Calculated properties

[HSE06] Ga dangling bond with two As and one O back-bond near the Al2O3/Ga-terminated GaAs(001) interface, 0.5 Å into the GaAs from interface 2, the lower cation-terminated (001) face of GaAs against Al2O3, total charge 0, reaction: Ga-H → bare Ga + H in a nearby bond (remark: one path at one site in one model; not checked against measurements): forward reaction barrier = 2.53 eV, reverse barrier = 0.22 eV, energy difference between final and initial states, E_f − Ei = 2.31 eV
[HISS] a regular In-O bond near the interface of amorphous HfO2 on amorphous InGaZn4O7, 0.7 Å into the amorphous InGaZn4O7 from interface 2, total charge 0, reaction: among the atoms of In-O + HF, a step that breaks Ga-F, Zn-O, Zn-O, Zn-O, O-Hf, Hf-O, Hf-O and O-H and forms Zn-F, Zn-O, Zn-O, O-Hf, O-Hf, Hf-O, Hf-O and O-H (remark: one path at one site in one model; a more direct path may be much lower; an end point may not be fully relaxed; may include a change elsewhere in the stack; more than one step, with one saddle converged; not checked against measurements): forward reaction barrier = 1.04 eV, reverse barrier = 0.95 eV
[HSE06] SiO2 on Si0.75Ge0.25(001) strained to Si, Si dangling bond (backed by two Si and one Ge, a centre of the Pb family) near the interface, 0.9 Å into the Si0.75Ge0.25 from interface 1, total charge +1, reaction: Si-H + H on an anion → bare Si + H2 (remark: one path at one site in one model; an end point may not be fully relaxed; the reactants have a lower arrangement; this method missed its lab check): forward reaction barrier = 0.65 eV, energy difference between final and initial states, E_f − Ei = 0.51 eV
[r²SCAN] N dangling bond (backed by two Ga and one Al) near the interface of Si3N4 on the polar faces of Al0.25Ga0.75N, 1.0 Å into the Al0.25Ga0.75N from interface 2, the N face, (000-1), of Al0.25Ga0.75N against Si3N4, total charge 0, reaction: N• + H2 → N-H + H (remark: one path at one site in one model; the bonds that change differ from those named; the released atom ends up bonded, not free; an end point may not be fully relaxed; more than one step, with one saddle converged; the path dips below its start; not checked against measurements): forward reaction barrier = 0.32 eV